Computed values

At the r2SCAN level, IrRhTa6 (Pm-3) shows an absorption of a small sphere in water (400 to 700 nm) of 8.8 μm²/μm³ and an absorption of a small sphere in water (700 to 1350 nm) of 3.2 μm²/μm³.

According to r2SCAN, Nb3NiS6 (P6_322) has an absorption of a small sphere in water (400 to 700 nm) of 6.6 μm²/μm³ and an absorption of a small sphere in water (700 to 1350 nm) of 6.2 μm²/μm³.

At the r2SCAN level, InLa3Ge2 (Immm) shows an absorption of a small sphere in water (400 to 700 nm) of 15 μm²/μm³ and an absorption of a small sphere in water (700 to 1350 nm) of 5.0 μm²/μm³.

At the r2SCAN level, Pd4MgSr2As3 (P-4m2) shows an absorption of a small sphere in water (400 to 700 nm) of 27 μm²/μm³ and an absorption of a small sphere in water (700 to 1350 nm) of 8.6 μm²/μm³.

At the r2SCAN level, Y2Ru2Zn (Immm) shows an absorption of a small sphere in water (400 to 700 nm) of 14 μm²/μm³ and an absorption of a small sphere in water (700 to 1350 nm) of 5.1 μm²/μm³.

At the r2SCAN level, NaGeTeO5 (C2/c) shows an absorption of a small sphere in water (400 to 700 nm) of 0.63 μm²/μm³ and an absorption of a small sphere in water (700 to 1350 nm) of 14 μm²/μm³.

At the r2SCAN level, ZrSrP2 (R-3m) shows an absorption of a small sphere in water (400 to 700 nm) of 17 μm²/μm³ and an absorption of a small sphere in water (700 to 1350 nm) of 4.6 μm²/μm³.

According to r2SCAN, Pd7AuAs2 (I4/mmm) has an absorption of a small sphere in water (400 to 700 nm) of 19 μm²/μm³ and an absorption of a small sphere in water (700 to 1350 nm) of 5.9 μm²/μm³.

At the r2SCAN+rVV10 level, NiCa2Ge (R3m) shows an absorption of a small sphere in water (400 to 700 nm) of 42 μm²/μm³ and an absorption of a small sphere in water (700 to 1350 nm) of 8.6 μm²/μm³.

At the r2SCAN level, InAuPdY (F-43m) shows an absorption of a small sphere in water (400 to 700 nm) of 33 μm²/μm³ and an absorption of a small sphere in water (700 to 1350 nm) of 3.3 μm²/μm³.

At the r2SCAN level, Pt2BaSi (Pnma) shows an absorption of a small sphere in water (400 to 700 nm) of 19 μm²/μm³ and an absorption of a small sphere in water (700 to 1350 nm) of 6.1 μm²/μm³.

At the r2SCAN level, Al4Ga3InCa2 (P-4m2) shows an absorption of a small sphere in water (400 to 700 nm) of 8.6 μm²/μm³ and an absorption of a small sphere in water (700 to 1350 nm) of 4.7 μm²/μm³.

According to r2SCAN+rVV10, Sr2CaZn2Ge2 (R-3m) has an absorption of a small sphere in water (400 to 700 nm) of 19 μm²/μm³ and an absorption of a small sphere in water (700 to 1350 nm) of 5.6 μm²/μm³.

At the r2SCAN level, filled skutterudite Fe4GdP12 shows an absorption of a small sphere in water (400 to 700 nm) of 4.9 μm²/μm³ and an absorption of a small sphere in water (700 to 1350 nm) of 1.2 μm²/μm³.

According to r2SCAN+rVV10, YLaBa2S4 (P2/m) has an absorption of a small sphere in water (400 to 700 nm) of 9.3 μm²/μm³ and an absorption of a small sphere in water (700 to 1350 nm) of 40 μm²/μm³.

At the r2SCAN level, ZnSr4Si3 (Pmm2) shows an absorption of a small sphere in water (400 to 700 nm) of 15 μm²/μm³ and an absorption of a small sphere in water (700 to 1350 nm) of 6.7 μm²/μm³.